Simulation summary

1. Mg2IrAl3 (R-3m): DFT-PBEsol density of electronic states g(E) within roughly 0.2 eV on either side of the Fermi level 0.349 states/eV per atom, G$_{H}$ 64.28 GPa, Hill-averaged Young's modulus 160.4 GPa, C11 172.7 GPa, C12 57.56 GPa, C13 64.96 GPa
2. IrPt$_{2}$ (I4/mmm, tetragonal): MS2 density of electronic states g(E) within roughly 0.2 eV on either side of the Fermi level 1.671 states/eV per atom, average Fermi velocity 3.806 10⁵ m/s